Simulation summary

Compound	Symmetry	System	Method	Remark	Result
tetragonal YScN2 (yttrium scandium nitride)	I41/amd, no. 141	-	r2SCAN+D3(BJ)-ATM	-	mean atomic volume 13.0 Å³/atom
Sn2PtS6 (tin platinum sulfide)	-	neutral Sn-site vacancy in a sheet, 27-atom cell	GAM	-	electron affinity 4.59 eV
rhombohedral Sc-Pd-Ni-Zn compound Sc4Pd2NiZn	R-3m, no. 166	neutral Sc-on-Zn antisite, 32-atom cell, from the pure elements	HSE06	doubtful: it includes the strain energy of another functional's geometry	energy of formation 1.81 eV
orthorhombic ordered Cd0.5Hg0.5S	Pna21, no. 33	(100) slab, 7.2 Å film	LDA	-	IP 6.01 eV
rhombohedral Sc-Co-Zn-Ga compound Sc4CoZnGa2	R-3m, no. 166	Cd atom occupying a Zn lattice site, 1 in 4	LDA	-	DOS near E_F (about ±0.4 eV) 0.669 states/eV per atom; electron spin polarization in an energy window around E_F 0.81 %; total spin magnetic moment of the cell 1.282 Bohr magnetons; largest single-site spin moment (m_max) 0.547 Bohr magnetons
tetragonal Y-Pd-Bi compound Y3Pd12Bi	P4/mmm, no. 123	-	HISS	-	DOS near E_F (about ±0.4 eV) 0.213 states/eV per atom
tetragonal Ta-Ru-Ir-Al compound Ta2Ru3IrAl2	P4mm, no. 99	(110) slab, 8.7 Å film	r²SCAN	-	workfunction 4.70 eV
orthorhombic Hf-Zn compound Hf2Zn3	Cmcm, no. 63	-	r2SCAN+SOC	doubtful: it includes the strain energy of another functional's geometry	heat of formation -0.24 eV per atom
monoclinic WTiO4 (tungsten titanium oxide)	P21, no. 4	(001) slab, 15.2 Å film	HSE06	-	electron affinity 5.54 eV
Pb4Sn4Se2Te5S	C2/m	-	PBEsol	-	mean atomic volume 30.0 Å³/atom
La4RuAu	C2/c	(110) surface, 13.9 Å film	r²SCAN	-	average nearest-neighbor distance ⟨d_NN⟩ 2.927 angstrom; slab thickness d between the centres of the outermost atoms 12.41 angstrom; minimum interatomic distance 2.741 angstrom
tetragonal Sc5Bi4Te (scandium bismuth telluride)	I4/m, no. 87	neutral Sc-site vacancy (next to 5 Bi and 1 Te), 30-atom cell	r2SCAN+D3(BJ)	-	DOS near E_F (about ±0.4 eV) 0.214 states/eV per atom
cubic Cs2KRhCl6 (cesium potassium rhodium chloride)	Fm-3m, no. 225	-	PBEsol	-	bulk modulus B_0 21 GPa
monoclinic Zr-Cu-Al compound ZrCu4Al8	C2/m, no. 12	-	PBEsol	-	DOS near E_F (about ±0.4 eV) 0.341 states/eV per atom
orthorhombic CrCoP (chromium cobalt phosphide)	Pnma, no. 62	(010) slab, 5.2 Å film	r²SCAN	doubtful: it includes the strain energy of another functional's geometry	surface energy γ 2.24 J/m^2
monoclinic Sr2Bi2O2Te3	C2/m, no. 12	(010) slab, 6.4 Å film	WC	-	workfunction 3.99 eV
rhombohedral Sc4Al3N7 (scandium aluminum nitride)	R3m, no. 160	-	SevenNet-0 (machine-learned potential)	-	heat of formation -1.58 eV per atom
monoclinic Ba3MoO6 (barium molybdenum oxide)	C2/m, no. 12	(010) slab, 6.0 Å film	HSE06	-	calculated band-gap energy 3.57 eV
monoclinic ordered Cd0.5Zn0.5Se0.25Te0.75	Pm, no. 6	neutral Cd-on-Zn antisite (next to 1 Se and 3 Te), 32-atom cell	r2SCAN+D4	-	calculated largest spacing between adjacent energy levels near the Fermi level 1.297 eV; calculated energy gap between occupied and unoccupied states 1.297 eV
IrPtGe2	P21/m	(010) surface, 7.4 Å film	HSE06	-	workfunction 4.77 eV
tetragonal ScRh2Si (scandium rhodium silicide)	I4/mmm, no. 139	-	PBEsol	-	heat of formation -1.00 eV per atom
orthorhombic CuPtSb (copper platinum antimonide)	Cmce, no. 64	(001) slab, 12.9 Å film	LDA	-	DOS near E_F (about ±0.2 eV) 0.503 states/eV per atom
Ir4SbAs3S4	R3	-	TASK	-	electron effective mass 0.75 m_e
Pd2P	Cmc21	(110) surface, 7.9 Å film	rev-vdW-DF2	doubtful: it includes the strain energy of another functional's geometry	surface energy γ 1.35 J/m^2
monoclinic Sr2WO5 (strontium tungsten oxide)	C2, no. 5	-	LAK	doubtful: it includes the strain energy of another functional's geometry	heat of formation -2.94 eV per atom
orthorhombic RbAuSe (rubidium gold selenide)	Cmcm, no. 63	(100) slab, 13.5 Å film	HISS	-	IP 5.12 eV
monoclinic ordered Ga0.5Al0.5BP2	Cm, no. 8	neutral P-on-Ga antisite, 32-atom cell, from the pure elements	LDA	doubtful: it includes the strain energy of another functional's geometry	energy of formation 1.75 eV
trigonal Cs2LaLuS4 (cesium lanthanum lutetium sulfide)	P-3m1, no. 164	neutral H in an interstitial position, 32-atom cell	r²SCAN	-	total spin magnetic moment of the cell 1 Bohr magnetons; largest single-site spin moment (m_max) 0.159 Bohr magnetons
cubic Cr-Ir-Al compound CrIrAl2	Fm-3m, no. 225	(110) slab, 4.2 Å film	LDA	-	workfunction 4.66 eV
orthorhombic YNiGeSi	Cmcm, no. 63	-	PET-OMat-S (machine-learned potential)	-	heat of formation -0.81 eV per atom
tetragonal La-Ag-Ga-Al compound LaAgGa2Al	I-4m2, no. 119	(100) slab, 8.5 Å film	HSE06	doubtful: it includes the strain energy of another functional's geometry	surface energy γ 1.25 J/m^2
Zr2N2O	I4/mmm	-	SevenNet-0 (machine-learned potential)	-	C44 12.34 GPa; polycrystalline Poisson's ratio ν (Hill average) 0.403; polycrystalline longitudinal elastic wave velocity v_l 6.396 km/s; shear sound speed (polycrystalline) 2.584 km/s; Debye temperature derived from elastic moduli 330.7 K